Calculated properties

Crystal	Symmetry	Case	Functional	Remark	Result
chalcopyrite BeGeN2	-	(001) biaxial strain, ε = +1.6%	LDA	-	average volume per atom 9.2 Å³/atom
tetragonal Mg2AgInSe4	I-42m, No. 121	external pressure of 3 GPa	r2SCAN	without LO-TO splitting	top zone-centre optical mode 306 cm-1
monoclinic CoPtSe4	P2/m, No. 10	under uniaxial strain of +1.5% in the [010] direction	LDA	-	mean density of states in a window of roughly ±0.2 eV centred on E_F 0.349 states/eV per atom
Zr2Cu2GaAl	P-6m2	-	LDA	-	mean density of states in a window of roughly ±0.2 eV centred on E_F 0.818 states/eV per atom